Calculated properties

compound & symmetry & system & method & remark & result \\
\hline
Rh & Fm$\bar{3}$m, #225 & zirconium on a rhodium site at a coherent twin boundary (CTB) on (111) & RPBE on r2SCAN geometries & not checked against measurements & segregation energy (on the site nearest the fault plane, negative if bound) -0.045 eV; segregation energy (on the lowest site near the fault, negative if bound) -0.120 eV \\
AlN & P6$_{3}$mc, #186 & Sb solute atom at an N lattice site near the I2 SF on (0001), charge state 0 & PBEsol on r2SCAN geometries & not checked against measurements & segregation energy (on the site nearest the fault plane, negative if bound) -0.400 eV \\
Ge & Fd$\bar{3}$m, #227 & In_Ge at the (111) intrinsic stacking fault, charge state -1 & PBEsol on rescaled r2SCAN geometries (VASP) & not checked against measurements & segregation energy (on the site nearest the fault plane, negative if bound) -0.023 eV \\
SiC & F$\bar{4}$3m, #216 & Ga_Si at the ESF on the (111) plane, charge state -1 & r2SCAN & not checked against measurements & segregation energy (on the site nearest the fault plane, negative if bound, from the side of the polar fault on which the guest's energy is lower) 0.098 eV; segregation energy (on the lowest site near the fault, negative if bound, from the side of the polar fault on which the guest's energy is lower) -0.020 eV \\
TiN & Fm$\bar{3}$m, #225 & Mo substituting for Ti at the unstable stacking fault for 1/2[1$\bar{1}$0] slip on (110) & RPBE on r2SCAN geometries & not checked against measurements & segregation energy (on the site nearest the fault plane, negative if bound) -0.349 eV \\
AlRu & Pm$\bar{3}$m, #221 & Ru vacancy at the antiphase boundary on (110), fault vector 1/2[1$\bar{1}$1], slid laterally off the ideal configuration & r2SCAN & not checked against measurements & segregation energy (on the site nearest the fault plane, negative if bound) 0.485 eV; segregation energy (on the lowest site near the fault, negative if bound) 0.002 eV \\
Ag & Fm$\bar{3}$m, #225 & S_Ag at the (111) intrinsic stacking fault & RPBE on rescaled r2SCAN geometries (VASP) & not checked against measurements & segregation energy (on the site nearest the fault plane, negative if bound) -0.033 eV \\
ZrN & Fm$\bar{3}$m, #225 & Mg substituting for Zr at the cation-centred (111) coherent twin boundary & RPBE on r2SCAN geometries & not checked against measurements; the reference site may not be converged & segregation energy (on the site nearest the fault plane, negative if bound) 0.829 eV; segregation energy (on the lowest site near the fault, negative if bound) -0.046 eV \\
Al & Fm$\bar{3}$m, #225 & interstitial boron at an intrinsic stacking fault on the (111) plane & PBEsol on rescaled r2SCAN geometries (VASP) & not checked against measurements & segregation energy (on the lowest site in the fault, negative if bound) -0.436 eV \\
GaAs & F$\bar{4}$3m, #216 & Zn_Ga at the (111) intrinsic stacking fault, charge state -1 & r2SCAN & not checked against measurements & segregation energy (on the site nearest the fault plane, negative if bound, from the side of the polar fault on which the guest's energy is lower) 0.013 eV; segregation energy (on the lowest site near the fault, negative if bound, from the side of the polar fault on which the guest's energy is lower) 0.003 eV \\
W & Im$\bar{3}$m, #229 & In substituting for W at the unstable stacking fault for 1/2[11$\bar{1}$] slip on (112) & RPBE on r2SCAN geometries & not checked against measurements & segregation energy (on the site nearest the fault plane, negative if bound) -0.938 eV \\
Ru & P6$_{3}$/mmc, #194 & Al substituting for Ru at the unstable stacking fault for 1/3[$\bar{1}$2$\bar{1}$0] slip on (10$\bar{1}$0) & RPBE on r2SCAN geometries & not checked against measurements & segregation energy (on the site nearest the fault plane, negative if bound) -0.320 eV; segregation energy (on the lowest site near the fault, negative if bound) -0.538 eV \\
InAs & F-43m & Al on In's site at the antiphase boundary on (110), after sliding sideways from the ideal structure, charge 0 & HSE06 on r2SCAN geometries & not checked against measurements; the reference site may not be converged & segregation energy (on the site nearest the fault plane, negative if bound) 0.186 eV; segregation energy (on the lowest site near the fault, negative if bound) 0.057 eV \\
GaN & P6$_{3}$mc, #186 & Ga-site Mg at an IDB* on the (10$\bar{1}$0) plane, charge state -1 & r2SCAN & not checked against measurements & segregation energy (on the site nearest the fault plane, negative if bound) -0.095 eV \\
single Sn-for-Ni substitution 0.3 Å under the mixed Ni–Si termination of NiSi(111) & - & b < a < c setting, Sn relaxes off-site & r2SCAN+rVV10 on rescaled rev-vdW-DF2 geometries & the same calculation in rev-vdW-DF2 missed its lab check on pure metals; metastable, as the impurity lies lower away from the site; reference state: metastable, as a structure with a displaced host atom lies over 1 eV lower & segregation energy (from the like site 4.0 Å deep, negative if this site is favored) -3.23 eV \\
Re & P6$_{3}$/mmc, #194 & Pb solute atom at an Re lattice site near the I2 SF on (0001) & r2SCAN & not checked against measurements; the reference site may not be converged & segregation energy (on the site nearest the fault plane, negative if bound) -0.123 eV \\